Computed values

Task: estimate the DFT (r2SCAN) result for the (010) surface of Ru2Co3Ni2 in Cm (3.6 Å film).
Answer: density of states within about 0.2 eV of the Fermi level 0.920 states/eV per atom, spin polarisation near the Fermi level -56.40 % and largest spin moment on one atom 2.146 μB

Task: estimate the r²SCAN+D3(BJ) result for the (010) surface of TaV5C6 in C2/m (4.4 Å film).
Answer: density of states within about 0.2 eV of the Fermi level 0.637 states/eV per atom

Task: estimate the r²SCAN+rVV10 result for a slab model of the (110) surface of NbO (t ≈ 10 Å, outermost Nb atoms replaced with Sb).
Answer: density of states within about 0.2 eV of the Fermi level 0.489 states/eV per atom

Task: estimate the DFT (PBEsol) result for the (110) face of tetragonal FeLuNO in P4/mmm, #123 (t_film = 6.9 Å).
Answer: density of states within about 0.2 eV of the Fermi level 0.709 states/eV per atom, spin polarisation near the Fermi level -80.86 % and largest spin moment on one atom 3.413 μB

Task: estimate the r²SCAN+SOC result for the (001) face of tetragonal HfMgSb in P4/nmm, #129 (t_film = 14.7 Å).
Answer: density of states within about 0.2 eV of the Fermi level 0.343 states/eV per atom

Q: What does DFT (PBEsol) give for the (001) face of orthorhombic RuNbP in Pnma, #62 (t_film = 3.6 Å)?
A: The density of states within about 0.2 eV of the Fermi level is 1.059 states/eV per atom.

Task: estimate the DFT (PBEsol) result for the (110) face of tetragonal NiSi in P4/mmm, #123 (t_film = 9.2 Å).
Answer: density of states within about 0.2 eV of the Fermi level 0.493 states/eV per atom

Q: What does DFT (r2SCAN) give for the (110) face of tetragonal W4Ta5 in I4/mmm, #139 (t_film = 13.7 Å)?
A: The density of states within about 0.2 eV of the Fermi level is 0.827 states/eV per atom.

Task: estimate the DFT (PBEsol) result for the (101) surface of Fe6Co in I4/mmm (8.3 Å film) (remark: doubtful).
Answer: density of states within about 0.2 eV of the Fermi level 1.058 states/eV per atom and spin polarisation near the Fermi level -31.90 %

Task: estimate the r²SCAN+rVV10 result for the (010) face of orthorhombic Ga2InN2As in Imm2, #44 (t_film = 7.3 Å).
Answer: density of states within about 0.2 eV of the Fermi level 0.136 states/eV per atom

Q: What does DFT (PBEsol) give for the (100) face of monoclinic Ni3Pt2Fe2 in C2/m, #12 (t_film = 12.2 Å)?
A: The density of states within about 0.2 eV of the Fermi level is 0.993 states/eV per atom, the spin polarisation near the Fermi level is -61.03 % and the largest spin moment on one atom is 3.026 μB.

Task: estimate the DFT (PBEsol) result for the (101) face of tetragonal Sn4AuNi in P4/mmm, #123 (t_film = 14.9 Å) (remark: doubtful).
Answer: density of states within about 0.2 eV of the Fermi level 0.500 states/eV per atom